{"compound": "first transition state in the aqueous cleavage of the Sn-N bond of SnF3-NHSn(OH)3 (a cluster model of the oxidised surface of a nitride of Sn) by HF2⁻", "system": "3 further explicit waters, etchant at 1 mol/L, a path on which the metal first binds the new group; at this point: Sn-F forms and H transfer", "method": "ωB97M-V/SMD//B3LYP-D4", "WBI of the Sn–N bond to the leaving group": 0.58, "q_IAO(central Sn) [e]": 2.06, "q_IAO(leaving N) [e]": -0.95, "Wiberg bond index of the forming Sn–F bond": 0.05}
{"compound": "amorphous In-Ga-Zn-O (In:Ga:Zn = 1:3:6)", "system": "O atom (of a hydroxyl; neighbours Zn at 2.02 Å (which has 4 O), Zn at 2.08 Å (4 O), In at 2.46 Å (5 O); H at 0.989 Å; 0.99 Å from the defect) at interstitial H (charge +1; as a hydroxyl; nearest metals Zn at 2.2 Å, Zn at 2.4 Å, Ga at 2.4 Å, In at 2.7 Å and Zn at 2.8 Å)", "method": "r2SCAN ΔSCF", "remark": "a learned potential made the glass; without the cell's charged background, about 0.2 eV higher per unit of positive charge", "O 1s core-level binding energy shift relative to the O average in the defect-free film [eV]": 1.36}
{"compound": "bare anatase TiO2(101)", "system": "C atom (bonded to 3 H and C; one of 2 alike) of intact adsorbed acetone, coverage 0.86 per nm²", "method": "r2SCAN+rVV10", "shortest C-H bond distance [Å]": 1.09, "longest C–H bond length [Å]": 1.10, "bond length d(C-C) [Å]": 1.49, "z coordinate relative to the highest non-hydrogen atom of the slab without adsorbate [Å]": 2.7}
{"compound": "Mg-doped polar orthorhombic Hf0.25Zr0.75O2 (Pca2₁) with Mg on 6.25% of cation sites and charge-compensating vacancies on 3.12% of O sites", "system": "stress-free, one quasi-random Zr23Hf7Mg2O62 cell", "method": "DFT-HSE06", "remark": "not checked against measurements", "a lattice parameter [Å]": 5.232, "cell parameter b [Å]": 5.057, "lattice constant c [Å]": 5.090}
{"compound": "Cu", "space_group": "Fm-3m", "system": "Ta-S pair (Ta on Cu's site and S on Cu's site), 108-site supercell, 3.94 Å apart, on lattice sites 3.57 Å apart, sharing no host neighbours", "method": "DFT-r2SCAN", "remark": "this method missed its lab check on indium's pairs in Cu and Ag; the interaction reaches far, so further shells and periodic images may matter", "pair binding energy (positive when binding is favorable) [eV]": -0.198}
{"compound": "gold dialuminide (AuAl2)", "space_group": "Fm-3m, No. 225", "system": "isolated [110] nanowire with a diameter of 1.49 nm, made, 41 atoms per repeat, as Al27Au14, 300 K, current along the wire", "method": "RPBE on rescaled r2SCAN geometries", "remark": "not checked against measurements; partly reconstructed from the ideal cut", "ballistic conductance [G₀]": 11.4, "ballistic conductance normalised to cross-sectional area [×10¹⁵ S/m²]": 0.493, "Sharvin conductance per unit area relative to the bulk value": 0.706, "conductivity ratio σ/σ_bulk assuming equal, constant relaxation times": 0.485}
{"compound": "initially bare TiN(100), after adsorbing 16.8 S per nm²", "system": "0.71 nm² cell", "method": "rev-vdW-DF2//r2SCAN+rVV10", "remark": "a rebuilt layer, which a real surface needn't reach; the slab may be too thin", "electron work function [eV]": 4.99, "change in work function from the unmodified surface [eV]": 1.81}
{"compound": "amorphous In-Ga-Zn-O (In:Ga:Zn = 1:4:1)", "system": "O atom (bonded to 3 Ga; 3.98 Å from the defect) at an O vacancy (charge +2; the missing O was bonded to 2 Ga and 1 Zn; nearest metals Ga at 2.1 Å, Ga at 2.4 Å, Ga at 2.8 Å, Ga at 3.0 Å and Zn at 3.2 Å)", "method": "LAK on r2SCAN geometries", "remark": "such values missed their lab check; a learned potential made the glass", "¹⁷O C_Q [MHz]": 5.08}
{"compound": "α-aluminum(III) oxide", "system": "Hf-on-Al substitution paired with a Ge-on-Al substitution (HfAl–GeAl), charge +1, spin 1/2, about C3 symmetry, nucleus: Hf with 6 O at 2.03 to 2.06 Å, part of the defect, 2.78 Å from the atom with the most spin", "method": "DFT-HSE06", "remark": "this charge is never the stable one", "Voronoi spin population of the atom [electrons]": 0.022, "atomic d spin population ρd (PAW sphere) [electrons]": 0.014}
{"compound": "HfC", "space_group": "Fm-3m", "system": "dissolved Li, rich limits set by the pure elements or spontaneous vacancies, ignoring other compounds", "method": "optB86b-vdW on r2SCAN geometries", "remark": "not checked against measurements", "equilibrium Ea for interstitial diffusion from the ground-state site, Hf-rich [eV]": 1.58, "equilibrium Ea for interstitial diffusion from the ground-state site, C-rich [eV]": 1.58}
{"compound": "NbSi2", "space_group": "P6222", "system": "H migration by the interstitial mechanism, no tunneling, in the slowest direction, within the (001) plane", "method": "r2SCAN + harmonic transition-state theory", "remark": "not checked against measurements", "base-10 logarithm of the diffusivity D (m²/s) at 100 °C": -13.0, "base-10 logarithm of the diffusivity D (m²/s) at 400 °C": -10.0, "base-10 logarithm of the diffusivity D (m²/s) at 800 °C": -8.7, "diffusion Ea (local Arrhenius slope, 400 °C) [eV]": 0.48, "log10 of the diffusion pre-exponential factor D0 (m²/s) at 400 °C": -6.4}
{"compound": "surface decomposition of AlHI* to AlH* + I* on the Al termination of Ni2Al3(10-11)", "method": "RPBE//rev-vdW-DF2", "remark": "this method puts whole depositions too far uphill", "reaction energy relative to isolated adsorbed species, without coadsorbate interactions [eV]": -0.32}
{"compound": "the transition state of the gas-phase ligand exchange ReCl5 + SiH(CH3)3 → ReHCl4 + SiCl(CH3)3", "system": "triplet path", "method": "ωB97X-D3(BJ)", "breaking Re–Cl bond length [Å]": 2.39, "Mayer bond order (MBO) of the Re–Cl bond being broken": 0.71, "breaking Si–H bond length [Å]": 1.79, "Mayer bond order (MBO) of the Si–H bond being broken": 0.25, "distance between the Re and H atoms of the bond being made [Å]": 1.69, "Mayer bond order (MBO) of the Re–H bond being formed": 0.60}
{"compound": "dissociation of adsorbed Rh(acac)(CO)2 into Rh(CO)2* and acac* on rhodium(111) bearing a CO precoverage of 7.6 nm⁻²", "system": "1.57 nm² cell, acac: acetylacetonate", "method": "RPBE//rev-vdW-DF2", "remark": "the barrier may be far too high, as the path may not begin at the reactant's lowest pose; the barrier may be far too high, as the top wasn't joined to the reactant; no saddle, as the path falls straight to the products; the reactant is unbound in this method, so this means little", "Ea along the proposed path (from the adsorbed reactant) [eV]": 2.69}
{"compound": "gaseous W(NtBu)", "system": "name: (tert-butylimido)tungsten", "method": "G0W0@ωB97X-D3(BJ)//ωB97X-D3(BJ)", "remark": "not checked against measurements", "BE of occupied level 7 (levels counted from the highest, degeneracies grouped) [eV]": 13.3, "BE of occupied level 8 (levels counted from the highest, degeneracies grouped) [eV]": 14.1, "BE of occupied level 9 (levels counted from the highest, degeneracies grouped) [eV]": 15.4, "BE of occupied level 10 (levels counted from the highest, degeneracies grouped) [eV]": 15.8, "BE of occupied level 11 (levels counted from the highest, degeneracies grouped) [eV]": 18.0, "BE of occupied level 12 (levels counted from the highest, degeneracies grouped) [eV]": 22.5}
{"compound": "inward diffusion of H at the Pd(111) surface", "system": "the most weakly bound atom of an adsorbed layer of 10.1 H atoms/nm² (6 per cell), with the others left on the surface, from its most stable site on the surface to that up to 2.15 Å deep", "method": "BEEF-vdW on rescaled rev-vdW-DF2 geometries", "remark": "not checked against measurements", "overall ΔE‡ (no ZPE correction) [eV]": 0.34}
{"compound": "gaseous SiMe(NC4H8)", "system": "name: methyl(pyrrolidino)silicon", "method": "G0W0@ωB97X-D3(BJ)//ωB97X-D3(BJ)", "BE of occupied level 7 (levels counted from the highest, degeneracies grouped) [eV]": 14.0, "BE of occupied level 8 (levels counted from the highest, degeneracies grouped) [eV]": 14.4, "BE of occupied level 9 (levels counted from the highest, degeneracies grouped) [eV]": 15.0, "BE of occupied level 10 (levels counted from the highest, degeneracies grouped) [eV]": 16.7, "BE of occupied level 11 (levels counted from the highest, degeneracies grouped) [eV]": 17.3, "BE of occupied level 12 (levels counted from the highest, degeneracies grouped) [eV]": 19.5}
{"compound": "Zn replacing Si near the amorphous SiO2/amorphous InGaZnO4 interface (structural model 2)", "system": "5.7 Å into the amorphous SiO2 from interface 2, at a site bonded to 4 O, Fermi level at the VBM of amorphous InGaZnO4, against hcp Zn and Si", "method": "DFT-r2SCAN", "remark": "one site in one model; not checked against measurements", "formation energy of the defect with charge q = -1 [eV]": 9.30, "formation energy of the defect with charge q = -2 [eV]": 10.81}
{"compound": "HF attack, with H3O⁺, on the Si-Si bond of SiH2-Si in water, at an edge site of a ten-atom Si cluster capped with H that models a Si(100) surface", "system": "3 further explicit waters, etchant at 1 mol/L, its parts already together, an alternative to the lowest path found, associative path", "method": "r2SCAN-D4/SMD//B3LYP-D4", "remark": "this method missed its lab check", "ΔG‡ at 25 °C (maximum rise in G from the reactants or any prior minimum) [kJ/mol]": 142.6}
{"compound": "clean CoSi2(111) surface with Si–Co–Si trilayer termination", "system": "surface Co atom (bonded to 7 Si, and to Si of the adsorbate; 0.5 Å below the adsorbate-free surface's top heavy atom) beside intact adsorbed SiH3, coverage 0.91 per nm²", "method": "RPBE ΔSCF on r2SCAN+rVV10 geometries", "remark": "its lab check passed, but had no case like this", "Co 2p3/2 binding energy shift relative to the substrate peak [eV]": 0.16}
{"compound": "α-quartz silicon(IV) oxide", "space_group": "P3221, No. 154", "system": "S-on-O substitution paired with a Mg-on-Si substitution (SO–MgSi), charge +1, spin 1/2, about C1 symmetry, nucleus: Mg with 4 O at 1.84 to 2.16 Å, part of the defect, 3.45 Å from the atom with the most spin", "method": "DD-PBE0 on HSE06 geometries", "remark": "this charge is never the stable one", "²⁵Mg NQCC [MHz]": 21.2, "Voronoi spin population of the atom [electrons]": -0.001}
{"compound": "heterostructure of monolayer SnS2 on polar monolayer CuInP2Se6", "system": "√3×√3 on 1×1 cells, rotated by 30°, the polar layer strained to fit, the polar layer's dipole towards SnS2, which lies on its side with the Cu", "method": "optB86b-vdW", "remark": "not checked against measurements; sensitive to the choice of valence shells", "interlayer BE [meV/Å^2]": 21.56, "interlayer separation measured between the facing planes of atoms [Å]": 3.060}
{"compound": "non-crystalline In-Ga oxide of metal composition In:Ga = 2:1", "system": "In atom (bonded to 6 O; 3.30 Å from the defect) at interstitial H (charge +1; as a hydroxyl; nearest metals In at 2.5 Å, In at 2.6 Å, In at 2.7 Å, In at 2.7 Å and Ga at 3.2 Å)", "method": "DFT-r2SCAN", "remark": "such values missed their lab check, which had only other elements; a learned potential made the glass; the sign means little, as η is near 1", "¹¹⁵In C_Q [MHz]": 214, "asymmetry parameter of the nuclear quadrupole interaction": 0.92}
{"compound": "YAl3N4", "space_group": "Cm, No. 8", "system": "Ag-on-Al substitution (AgAl), an ordered alloy, on the 2a site with 4 N neighbours at a mean 1.96 Å", "method": "DFT-r2SCAN", "nearest-neighbour distance dNN of Ag (neighbour: N), charge -1 [Å]": 2.25, "Ag displacement from the ideal lattice site, charge state -1 [Å]": 0.07, "nearest-neighbour distance dNN of Ag (neighbour: N), charge -2 [Å]": 2.28, "Ag displacement from the ideal lattice site, charge state -2 [Å]": 0.15}